First-principles data

Task: estimate the r²SCAN+rVV10 result for the cesium manganese tin telluride Cs2MnSnTe4 (Fddd).
Answer: Cs RMS displacement per axis at 0 K 0.055 Å, Mn RMS displacement per axis at 0 K 0.055 Å, Sn RMS displacement per axis at 0 K 0.043 Å and Te RMS displacement per axis at 0 K 0.048 Å

Q: What does r²SCAN+U give for the indium chromium fluoride InCrF4 (C2/c)?
A: The In RMS displacement per axis at 0 K is 0.052 Å, the Cr RMS displacement per axis at 0 K is 0.039 Å and the F RMS displacement per axis at 0 K is 0.065 Å.

Q: What does r²SCAN give for the barium calcium gallium oxide BaCaGa4O8 (P-31m)?
A: The Ba RMS displacement per axis at 0 K is 0.041 Å, the Ca RMS displacement per axis at 0 K is 0.046 Å, the Ga RMS displacement per axis at 0 K is 0.037 Å and the O RMS displacement per axis at 0 K is 0.064 Å.

Task: estimate the r²SCAN+U result for Ni2MnGeO6 (R3).
Answer: Ni RMS displacement per axis at 0 K 0.037 Å, Mn RMS displacement per axis at 0 K 0.033 Å, Ge RMS displacement per axis at 0 K 0.033 Å and O RMS displacement per axis at 0 K 0.050 Å

Q: What does r²SCAN give for the strontium dysprosium sulfide SrDy2S4 (Pnma)?
A: The Sr RMS displacement per axis at 0 K is 0.045 Å, the Dy RMS displacement per axis at 0 K is 0.035 Å and the S RMS displacement per axis at 0 K is 0.052 Å.

Task: estimate the r²SCAN result for HgZn3S4 (Pmn21).
Answer: Hg RMS displacement per axis at 0 K 0.043 Å, Zn RMS displacement per axis at 0 K 0.048 Å and S RMS displacement per axis at 0 K 0.050 Å

Task: estimate the r²SCAN+U result for the iron oxide Fe2O3 (Ia-3).
Answer: Fe RMS displacement per axis at 0 K 0.038 Å and O RMS displacement per axis at 0 K 0.053 Å

Task: estimate the r²SCAN result for the barium yttrium fluoride BaYF5 (C2/c).
Answer: Ba RMS displacement per axis at 0 K 0.037 Å, Y RMS displacement per axis at 0 K 0.036 Å and F RMS displacement per axis at 0 K 0.064 Å